According to r²SCAN+rVV10, cubic gallium antimonide has a bulk elastic modulus of 56 GPa. When it is measured, the bulk modulus is 56.3 GPa (zincblende).